DFT results

## BaMgZn2Ga2 in P-3m1, neutral Ba vacancy, 24-atom cell, from the pure elements
PBEsol results
remark: doubtful
formation energy E<sub>f</sub>: 2.91 eV

## hexagonal WMo<sub>2</sub>Ru<sub>3</sub> in P-6m2, neutral Mo on the W site (MoW), 54-atom host supercell, chemical potentials taken from the elemental phases
PET-OMat-S (machine-learned potential) results
formation energy E<sub>f</sub>: -0.09 eV

## hexagonal Mg<sub>3</sub>RuRh<sub>2</sub>Sn<sub>3</sub> in P-62m, neutral Sn on the Mg site (SnMg), 27-atom host supercell, chemical potentials taken from the elemental phases
r2SCAN results
formation energy E<sub>f</sub>: 0.39 eV

## monoclinic Ti<sub>5</sub>O in C2/c, neutral vacant Ti site (VTi) (site 2 of 3), 36-atom host supercell, Ti-rich regime
SG4 results
remark: doubtful: it includes the strain energy of another functional's geometry
formation energy E<sub>f</sub>: 2.82 eV

## trigonal Ta<sub>2</sub>Nb<sub>3</sub>C<sub>2</sub>N<sub>3</sub> in P3m1, neutral vacant Nb site (VNb) (site 2 of 3), 40-atom host supercell, chemical potentials taken from the elemental phases
PET-OMat-S (machine-learned potential) results
formation energy E<sub>f</sub>: 4.92 eV

## PbN3Cl in P21/m, neutral N vacancy (site 3 of 3), 40-atom cell, from the pure elements
r2SCAN results
formation energy E<sub>f</sub>: 0.18 eV

## hexagonal Sc<sub>3</sub>RhPd<sub>2</sub>Ga<sub>3</sub> in P-62m, neutral H interstitial (H<sub>i</sub>), 27-atom host supercell, chemical potentials taken from the elemental phases
r2SCAN results
formation energy E<sub>f</sub>: 0.08 eV

## Sr2CoAuN in P4/mmm, neutral Co-on-Au antisite, 30-atom cell, from the pure elements
r2SCAN results
remark: doubtful: the cells may be in different spin or electronic states, so their differences needn't come from the stated change
formation energy E<sub>f</sub>: 2.33 eV

## Hf<sub>2</sub>TiS<sub>5</sub>Se, neutral vacant S site (VS) (site 3 of 5) in a sheet, 27-atom host supercell, chemical potentials taken from the elemental phases
r2SCAN+D3(BJ)-ATM results
remark: doubtful
formation energy E<sub>f</sub>: 3.23 eV

## tetragonal Mg<sub>2</sub>Cd<sub>3</sub>HgTe<sub>6</sub> in P-4m2, neutral interstitial Mg (Mg<sub>i</sub>), 24-atom host supercell, chemical potentials taken from the elemental phases
LDA results
remark: doubtful: it includes the strain energy of another functional's geometry
formation energy E<sub>f</sub>: -0.59 eV

## trigonal HfTa<sub>5</sub>C<sub>6</sub> in P-3m1, neutral vacant C site (VC) (site 2 of 3), 48-atom host supercell, chemical potentials taken from the elemental phases
r2SCAN results
remark: doubtful
formation energy E<sub>f</sub>: 0.66 eV

## rhombohedral TiVO<sub>3</sub> in R32, neutral Ti on the vanadium site (Ti<sub>V</sub>), 40-atom host supercell, chemical potentials taken from the elemental phases
r2SCAN+D3(BJ) results
formation energy E<sub>f</sub>: -0.96 eV

## orthorhombic YAgZrS<sub>4</sub> in Imma, neutral H interstitial (H<sub>i</sub>), 28-atom host supercell, chemical potentials taken from the elemental phases
LDA results
remark: doubtful: it includes the strain energy of another functional's geometry
formation energy E<sub>f</sub>: 0.51 eV

## InAl9Sb10 in P1, neutral Al vacancy (site 9 of 9), 40-atom cell, from the pure elements
r2SCAN results
remark: doubtful
formation energy E<sub>f</sub>: 2.78 eV

## monoclinic ZrNbTi<sub>6</sub>Si<sub>8</sub> in P2/m, neutral vacant Ti site (VTi) (site 4 of 4), 32-atom host supercell, chemical potentials taken from the elemental phases
r2SCAN+SOC results
formation energy E<sub>f</sub>: 1.90 eV

## monoclinic Mo<sub>3</sub>VS<sub>6</sub>Se<sub>2</sub> in Cm, neutral vacant Mo site (Va<sub>Mo</sub>) (next to 2 S and 4 Se), 24-atom host supercell, chemical potentials taken from the elemental phases
mBEEF results
remark: doubtful: it includes the strain energy of another functional's geometry
formation energy E<sub>f</sub>: 5.37 eV

## tetragonal CuIn<sub>5</sub>S<sub>4</sub>Se<sub>4</sub> in P-42m, neutral S on the Se site (SSe), 28-atom host supercell, chemical potentials taken from the elemental phases
vdW-DF3-opt1 results
formation energy E<sub>f</sub>: -0.28 eV

## tetragonal Zr<sub>4</sub>IrGa in I422, neutral vacant Zr site (VZr), 24-atom host supercell, chemical potentials taken from the elemental phases
PBEsol results
formation energy E<sub>f</sub>: 3.16 eV

## trigonal ordered SnS<sub>1.5</sub>Se<sub>0.5</sub> in P3m1, neutral Kr interstitial (Kr<sub>i</sub>), 24-atom host supercell, chemical potentials taken from the elemental phases
SevenNet-l3i5+D3(BJ) (machine-learned potential) results
formation energy E<sub>f</sub>: 3.06 eV

## orthorhombic ordered Mg<sub>0.5</sub>Cd<sub>0.5</sub>O in Pmmn, neutral vacant O site (VO) (next to 4 Cd and 2 Mg), 32-atom host supercell, chemical potentials taken from the elemental phases
HSE06 results
formation energy E<sub>f</sub>: 3.62 eV

## monoclinic GaBPSb in Cm, neutral vacant Sb site (VSb) (site 2 of 3), 24-atom host supercell, chemical potentials taken from the elemental phases
rev-vdW-DF2 results
remark: doubtful: it includes the strain energy of another functional's geometry
formation energy E<sub>f</sub>: 1.10 eV

## rhombohedral SnB<sub>2</sub>TiO<sub>6</sub> in R-3, neutral vacant O site (VO), 40-atom host supercell, chemical potentials taken from the elemental phases
MACE-MPA-0 (machine-learned potential) results
formation energy E<sub>f</sub>: 5.72 eV

## hexagonal ordered TaAs<sub>0.4</sub>P<sub>0.6</sub> in P-6m2, neutral vacant P site (VP) (site 2 of 2), 30-atom host supercell, chemical potentials taken from the elemental phases
r2SCAN results
formation energy E<sub>f</sub>: 4.81 eV

## HfTaVC2 in R3m, neutral Hf vacancy, 35-atom cell, from the pure elements
LDA results
remark: doubtful: it includes the strain energy of another functional's geometry
formation energy E<sub>f</sub>: 5.77 eV

## Nb5Pt3O in P63/mcm, neutral Pt-on-Nb antisite (8-fold site), 36-atom cell, from the pure elements
r2SCAN results
remark: doubtful
formation energy E<sub>f</sub>: 0.47 eV

## trigonal ScTiIr in P31m, neutral vacant Ir site (VIr) (9-fold site), 27-atom host supercell, chemical potentials taken from the elemental phases
PET-OMat-S (machine-learned potential) results
formation energy E<sub>f</sub>: 4.18 eV

## monoclinic Pt<sub>2</sub>Cu<sub>3</sub> in C2/m, neutral B interstitial (B<sub>i</sub>), 30-atom host supercell, Pt-rich regime
MACE-MPA-0 (machine-learned potential) results
formation energy E<sub>f</sub>: 0.56 eV

## monoclinic NaY<sub>2</sub>AgSe<sub>4</sub> in P2/m, neutral vacant Na site (VNa), 32-atom host supercell, chemical potentials taken from the elemental phases
r2SCAN+rVV10 results
formation energy E<sub>f</sub>: 3.25 eV

## rhombohedral Mg<sub>5</sub>Ta<sub>3</sub>N<sub>8</sub> in R-3m, neutral Mg on the Ta site (MgTa), 32-atom host supercell, chemical potentials taken from the elemental phases
r2SCAN results
formation energy E<sub>f</sub>: 2.47 eV

## orthorhombic Ca<sub>2</sub>PtAu in Amm2, neutral Ca on the Au site (CaAu), 24-atom host supercell, chemical potentials taken from the elemental phases
HSE06 results
remark: doubtful: it includes the strain energy of another functional's geometry
formation energy E<sub>f</sub>: 2.56 eV

## triclinic SrBiNO<sub>5</sub> in P1, neutral vacant O site (VO) (site 6 of 6), 32-atom host supercell, chemical potentials taken from the elemental phases
PBEsol results
formation energy E<sub>f</sub>: 1.48 eV

## tetragonal HfZr<sub>3</sub>CN<sub>3</sub> in P4mm, neutral vacant C site (VC), 32-atom host supercell, chemical potentials taken from the elemental phases
MACE-MPA-0 (machine-learned potential) results
formation energy E<sub>f</sub>: 1.78 eV